Simulation summary

When α-NaFeO2-type SrHfN2 (space group R-3m) is calculated with DFT (PBEsol) (remark: without LO-TO splitting), the top zone-centre optical mode is 601 1/cm.

We ran HSE06 hybrid DFT on WC-type MoN (space group P-6m2) (+3.6% shear strain between [11-20] and [0001]) (remark: without LO-TO splitting) and found that its top zone-centre optical mode is 561 1/cm.

When PtPdAg4 (space group Pmmm) is calculated with EAM (force field) (remark: without LO-TO splitting), the top zone-centre optical mode is 194 1/cm.

We ran r2SCAN+D3(BJ) on Ba2InO3Cl (space group P4/nmm) (remark: without LO-TO splitting) and found that its top zone-centre optical mode is 581 1/cm.

We ran PET-OMAD-S (machine-learned potential) on YZrF6 (space group Fm-3m) (+1.5% uniaxial strain along [110], other dimensions held) (remark: without LO-TO splitting) and found that its top zone-centre optical mode is 561 1/cm.

We ran r2SCAN meta-GGA on CsKAg2O4 (space group C2) (remark: without LO-TO splitting) and found that its top zone-centre optical mode is 594 1/cm.

We ran DFT (PBEsol) on Al3P2As (space group I-4m2) (at 1 GPa) (remark: without LO-TO splitting) and found that its top zone-centre optical mode is 441 1/cm.

When LiSbF6 (space group Fm-3m) is calculated with r2SCAN+D3(BJ)-ATM (remark: without LO-TO splitting), the top zone-centre optical mode is 670 1/cm.